Calculations on a neutral Xe interstitial in Sr2YS3 (P-3m1) (24-atom cell, from the pure elements) with PET-OMAD-S (machine-learned potential) yield an energy of formation of 7.41 eV.
With PET-OMat-S (machine-learned potential), we obtain for a neutral Zr vacancy in ZrSHCl (R3m) (28-atom cell, from the pure elements) (remark: doubtful: it includes the strain energy of another functional's geometry) an energy of formation of 5.34 eV.
Calculations on a neutral vacant In site in orthorhombic CoNiInSb (Pmma, #51) (pure-element reservoirs, 32-atom supercell) with r²SCAN yield an energy of formation of 2.26 eV.
With r2SCAN+D3(BJ)-ATM+SOC, we obtain for a neutral Hf vacancy (site 1 of 2) in Hf4MoC3N2 (R-3m) (30-atom cell, from the pure elements) (remark: doubtful: it includes the strain energy of another functional's geometry) an energy of formation of 5.34 eV.
With PET-OMat-S (machine-learned potential), we obtain for neutral antisite Li on the Au sublattice in cubic Li2AuGe (F-43m, #216) (pure-element reservoirs, 32-atom supercell) an energy of formation of 0.64 eV.
Calculations on neutral antisite Al on the Ti sublattice in monoclinic Hf4Ti2Al3C3 (C2/c, #15) (pure-element reservoirs, 24-atom supercell) with TPSS (remark: doubtful: it includes the strain energy of another functional's geometry) yield an energy of formation of 2.07 eV.
With MS1, we obtain for a neutral Ag vacancy (8-fold site) in SrAg4 (I4/mmm) (25-atom cell, Ag-rich) (remark: doubtful: it includes the strain energy of another functional's geometry) an energy of formation of 0.47 eV.
Calculations on a neutral vacant Fe site (next to 8 Fe) in cubic Fe11Ge5 (Pm-3m, #221) (32-site supercell, μ_Ge at the Ge-rich limit) with r²SCAN yield an energy of formation of 0.54 eV.
Calculations on neutral antisite Y on the Bi sublattice in orthorhombic YGeBi (Cmcm, #63) (pure-element reservoirs, 30-atom supercell) with r²SCAN (remark: doubtful) yield an energy of formation of -0.17 eV.
With r²SCAN, we obtain for neutral antisite Ca on the Ba sublattice in orthorhombic BaCa2Au2 (Cmc2_1, #36) (pure-element reservoirs, 30-atom supercell) an energy of formation of 0.16 eV.
Calculations on neutral interstitial La in tetragonal LaRuNAs (P4/nmm, #129) (pure-element reservoirs, 32-atom supercell) with TM (remark: doubtful: it includes the strain energy of another functional's geometry) yield an energy of formation of 2.54 eV.
Calculations on a neutral Fe interstitial in Y3Fe2Ge7 (P2/m) (24-atom cell, from the pure elements) with HSE06 (remark: doubtful: it includes the strain energy of another functional's geometry) yield an energy of formation of -0.01 eV.
With PBEsol, we obtain for a neutral Fe vacancy in Zr4FeCu3 (P4/mmm) (32-atom cell, from the pure elements) an energy of formation of 0.98 eV.
Calculations on a neutral vacant W site (site 1 of 2) in monoclinic W4Mo3 (C2/m, #12) (28-site supercell, μ_Mo at the Mo-rich limit) with r²SCAN yield an energy of formation of 3.61 eV.
Calculations on neutral antisite Co on the Ag sublattice in cubic NbCo4Ag (F-43m, #216) (pure-element reservoirs, 24-atom supercell) with r²SCAN yield an energy of formation of -0.32 eV.
Calculations on a neutral vacant N site (site 6 of 6) in orthorhombic Zr2Ti3NbN6 (Pmm2, #25) (pure-element reservoirs, 48-atom supercell) with r2SCAN+D3(BJ)-ATM yield an energy of formation of 2.71 eV.